formula  system  functional  remark  result
MoO<sub>2</sub>F* → MoO<sub>2</sub>* + F* on Mo(110) precovered with 16.9 Si/nm²  slab cell with a surface area of 1.12 nm²  harmonic transition-state theory on rev-vdW-DF2  this method missed its lab check on clean surfaces' barriers; the barrier may be too high, as the path starts above the reactants' lowest state  log10 of the reverse rate constant in s⁻¹ at 300 °C, per site at unit coverages 2.0
RuCl2(CO)2* → RuCl2(CO)* + CO* on Ru(0001) precovered with 5.9 N atoms/nm²  lateral cell area: 1.02 nm²  harmonic transition-state theory on RPBE//rev-vdW-DF2  the layer rearranges into a higher form than its reference, and a lower one may exist; the barrier may be too high, as the path starts above the reactants' lowest state; the saddle has no imaginary mode on a rigid slab  log10 of the reverse rate constant in s⁻¹ at 300 °C, per site at unit coverages 0.4
elementary step WOI<sub>4</sub>* + * → WOI<sub>3</sub>* + I* on W(110)  -  harmonic transition-state theory on rev-vdW-DF2  this method missed its lab check on barriers; a reactant or product has no intact minimum  log10 of the reverse rate constant in s⁻¹ at 300 °C, per site at unit coverages 3.8
reaction AlH(CH3)2* → Al(CH3)2* + H* on Al-terminated θ-CuAl2(001) precovered with 2.2 acac per nm²  1.83 nm² cell, acac: acetylacetonate  harmonic transition-state theory on r2SCAN+rVV10//rev-vdW-DF2  the same calculation in rev-vdW-DF2 missed its lab check on clean surfaces' barriers; the surface itself rearranges; the layer has a lower arrangement that the search missed; counts from the reactant's rearranged layer  log10 of the reverse rate constant in s⁻¹ at 300 °C, per site at unit coverages 10.2
SiH<sub>3</sub>OCH(CH<sub>3</sub>)<sub>2</sub>* → CH<sub>3</sub>CH(CH<sub>3</sub>)O* + SiH<sub>3</sub>* on the Si-terminated C49-TiSi<sub>2</sub>(021) surface (a < c < b)  -  harmonic transition-state theory on RPBE//rev-vdW-DF2  DFT didn't follow the whole path  log10 of the reverse rate constant in s⁻¹ at 300 °C, per site at unit coverages -4.3; base-10 logarithm of the reactive sticking coefficient at 300 °C -16.2
the reaction Rh(CO)4* → Rh(CO)3* + CO* on Rh(111) precovered with 4.0 O per nm²  1.01 nm² cell  harmonic transition-state theory on rev-vdW-DF2  this method missed its lab check on clean surfaces' barriers; the layer rearranges into a higher form than its reference, and a lower one may exist; the search may have missed a lower arrangement of the layer  log10 of the reverse rate constant in s⁻¹ at 300 °C, per site at unit coverages 7.5
reaction Al(CH3CH(CH2)CH3)* + H* → Al* + CH3CH(CH3)CH3* on Al-terminated RuAl(100)  -  harmonic transition-state theory on optB88-vdW//rev-vdW-DF2  the same calculation in rev-vdW-DF2 missed its lab check on barriers  log10 of the reverse rate constant in s⁻¹ at 300 °C, per site at unit coverages -2.1
the reaction SiHOCH3* → SiOCH3* + H* on Si-terminated TaSi2(10-12)  -  harmonic transition-state theory on rev-vdW-DF2  this method missed its lab check on barriers  log10 of the reverse rate constant in s⁻¹ at 300 °C, per site at unit coverages 11.1